Simulation summary

Li4AgAuSb2 (P-4m2), gap: HSE06, wavelength: 365, period: 100, width: 30, height: 150; Meep, on r2SCAN; WGP ER (λ = 365 nm) 49.6 dB; WGP transmission T (λ = 365 nm) 60 %
Cr2Mn6Cu3Al8Si10 (I4/mmm); Meep, on r2SCAN; WGP ER (λ = 365 nm) 57.6 dB; WGP transmission T (λ = 365 nm) 59 %
NiPdRh2O6 (R3); Meep, on r2SCAN+U with the gap of HSE06; WGP ER (λ = 365 nm) 28.4 dB; WGP transmission T (λ = 365 nm) 66 %
Sr2LaN2 (R-3m); Meep, on r2SCAN; WGP ER (λ = 365 nm) 11.5 dB; WGP transmission T (λ = 365 nm) 68 %
MgVRu2 (Fm-3m); Meep, on r2SCAN; WGP ER (λ = 365 nm) 34.7 dB; WGP transmission T (λ = 365 nm) 73 %
Rh2Te5 (P-1), gap: HSE06, wavelength: 365, period: 100, width: 30, height: 150; Meep, on r2SCAN+rVV10; WGP ER (λ = 365 nm) 37.5 dB; WGP transmission T (λ = 365 nm) 65 %
Sc2Hf3BP3 (P6_3/mcm), gap: HSE06, wavelength: 365, period: 100, width: 30, height: 150; Meep, on PBEsol; WGP ER (λ = 365 nm) 29.2 dB; WGP transmission T (λ = 365 nm) 65 %
FeBe4Si (F-43m); Meep, on r2SCAN with the gap of HSE06; WGP ER (λ = 365 nm) 48.1 dB; WGP transmission T (λ = 365 nm) 53 %